First-principles data

Ca2InTaO6 [I4/m] by r²SCAN -> total magnetic moment per atom 0.00 μB/atom
Lu2YPt2 intermetallic [P4/mbm, tetragonal] by r²SCAN -> total magnetic moment per atom 0.00 μB/atom
Pb2CdTeO6 [P21/c] by PBE -> density ρ 8.46 g/cm³, energy above the lowest-energy combination of other phases 15 meV atom⁻¹, energy of cohesion 3.86 eV atom⁻¹; vs measured: Pb2CdTeO6 (monoclinic): density 8.932 g/cm³ (calculated from X-ray cell)
potassium hexafluorotantalate (KTaF6) [R-3, rhombohedral] by r²SCAN -> total magnetic moment per atom 0.00 μB/atom